Simulation summary

Compound	Space group	Functional	Result
Np₃O₁₂Rb₂Zn	C2/m, monoclinic	r2SCAN shifted to the HSE06 gap	static refractive index n(0) 2.00; optical dielectric constant 4.00; RI at 589 nm 2.07; optical birefringence (λ → ∞) 0.039; Δn at 589 nm 0.072; Abbe coefficient 18
Rb2Dy4Cu4S9	C2/m	r2SCAN shifted to the HSE06 gap	static refractive index n(0) 2.47; optical dielectric constant 6.10; RI at 589 nm 2.66; optical birefringence (λ → ∞) 0.112; Δn at 589 nm 0.159; photon energy at which the direct absorption coefficient reaches 1 μm⁻¹ 2.90 eV
C13H12AgN3O3	P-1	r2SCAN+rVV10 shifted to the HSE06 gap	static refractive index n(0) 1.80; optical dielectric constant 3.23; RI at 589 nm 1.85; optical birefringence (λ → ∞) 0.387; Δn at 589 nm 0.447; Abbe coefficient 19
Ca₃CdSe₄	P4/mmm, tetragonal	r2SCAN+rVV10 shifted to the HSE06 gap	static refractive index n(0) 2.47; optical dielectric constant 6.09; RI at 589 nm 2.74; optical birefringence (λ → ∞) 0.028; Δn at 589 nm 0.018; photon energy at which the direct absorption coefficient reaches 1 μm⁻¹ 2.15 eV